DFT results

Task: estimate the DFT (PBEsol) result for a vanadium atom occupying a W lattice site (next to 4 Ti and 10 W) in Ti2W7 in P-3m1 (1 in every 28 substituted).
Answer: substitution energy 0.2 eV

Task: estimate the hybrid DFT (HSE06) result for a Cu atom occupying a Co lattice site (Cu_Co) in TiIrCo4 in F-43m (1 in every 16 substituted) (remark: doubtful: it includes the strain energy of another functional's geometry).
Answer: substitution energy -0.3 eV

Q: What does r2SCAN-L give for Zr substituting for Hf in HfRh3B in Pm-3m (1 in 7) (remark: doubtful: it includes the strain energy of another functional's geometry)?
A: The substitution energy is 0.1 eV.

Task: estimate the MACE-MPA-0 (machine-learned potential) result for a Sn atom occupying a Bi lattice site (Sn_Bi) in AuBiOS in Cmme (1 in every 8 substituted).
Answer: substitution energy -0.1 eV

Q: What does DFT (PBEsol) give for Ca substituting for Sr in BaSrAg2Te2F2 in P4mm (1 in 4)?
A: The substitution energy is 0.4 eV.

Q: What does r2SCAN+SOC give for K substituting for Ba in BaPdAuGe2 in Cmme (1 in 6) (remark: doubtful: it includes the strain energy of another functional's geometry)?
A: The substitution energy is 1.8 eV.

Q: What does DFT (r2SCAN) give for a Li atom occupying a Zn lattice site (Li_Zn) (5-fold site) in Ca2Pt4Zn3Sn in P-4m2 (1 in every 12 substituted)?
A: The substitution energy is 0.4 eV.

Task: estimate the DFT (PBEsol) result for a P atom occupying a Sn lattice site (P_Sn) in α-PbO2-type SnO2 (1 in every 8 substituted).
Answer: substitution energy 1.2 eV

Q: What does DFT (PBEsol) give for a P atom occupying a Si lattice site (P_Si) (site 2 of 5) in Ge6Si5C in Pm (1 in every 10 substituted)?
A: The substitution energy is 0.0 eV.

Task: estimate the TM result for a Br atom occupying a Te lattice site (Br_Te) (site 1 of 3) in MgHg2Te3 in Cc (1 in every 18 substituted) (remark: doubtful: it includes the strain energy of another functional's geometry).
Answer: substitution energy -0.1 eV

Task: estimate the hybrid DFT (HSE06) result for a Sc atom occupying a La lattice site (Sc_La) in La2RuPt3P4 in P-4m2 (1 in every 8 substituted).
Answer: substitution energy 1.5 eV

Task: estimate the rVV10 result for Sc substituting for Zr in ZrTe5 in Cmcm (1 in 6) (remark: doubtful).
Answer: substitution energy 0.0 eV

Task: estimate the r2SCAN+D3(BJ) result for In substituting for Mo in ZrMo2VS8 in Imm2 (1 in 4).
Answer: substitution energy 4.4 eV

Q: What does MACE-MPA-0 (machine-learned potential) give for a N atom occupying an O lattice site (N_O) (1-fold site) in Sn3PO4F3 in P1 (1 in every 12 substituted)?
A: The substitution energy is 4.1 eV.

Q: What does r2SCAN+SOC give for an Au atom occupying an Ag lattice site (Au_Ag) in Sc2AgAl2 in P4/mbm (1 in every 6 substituted) (remark: doubtful: it includes the strain energy of another functional's geometry)?
A: The substitution energy is -1.3 eV.

Q: What does PET-OMAD-S+D3(BJ) (machine-learned potential) give for a Si atom occupying a Bi lattice site (Si_Bi) in BiSe2 in P-1 (1 in every 12 substituted)?
A: The substitution energy is -0.3 eV.

Q: What does hybrid DFT (HSE06) give for Zn substituting for Ga in SrMgPd2Ga in I-4m2 (1 in 5)?
A: The substitution energy is 0.4 eV.

Q: What does DFT (PBEsol) give for a Pd atom occupying a Ni lattice site (Pd_Ni) (site 2 of 2) in MnNi6Sb in P-6m2 (1 in every 18 substituted) (remark: not the ground state)?
A: The substitution energy is 0.1 eV.

Task: estimate the r2SCAN+D3(BJ) result for an As atom occupying a Sb lattice site (As_Sb) (site 6 of 8) in ordered In0.25Ga0.375Al0.375Sb in P1 (1 in every 16 substituted) (remark: doubtful: it includes the strain energy of another functional's geometry).
Answer: substitution energy -0.2 eV

Q: What does DFT (PBEsol) give for a Cd atom occupying an Ag lattice site (Cd_Ag) in IrAgCu6 in P4/mmm (1 in every 4 substituted)?
A: The substitution energy is -0.2 eV.

Q: What does vdW-DF3-opt1 give for a La atom occupying an Y lattice site (La_Y) in Y2CuAs2 in P63/mmc (1 in every 12 substituted)?
A: The substitution energy is 0.2 eV.

Q: What does MACE-MPA-0 (machine-learned potential) give for an As atom occupying a Co lattice site (As_Co) in TaCo2Al in Fm-3m (1 in every 16 substituted)?
A: The substitution energy is 2.2 eV.

Q: What does PET-OMAD-S (machine-learned potential) give for a Pt atom occupying an Au lattice site (Pt_Au) in ZrAuAl2 in P4/mmm (1 in every 8 substituted)?
A: The substitution energy is -0.7 eV.

Q: What does PET-OMat-S+D3(BJ) (machine-learned potential) give for a Se atom occupying a Te lattice site (Se_Te) (site 5 of 5) in ordered Bi2S0.5Te2.5 in P1 (1 in every 15 substituted)?
A: The substitution energy is -0.2 eV.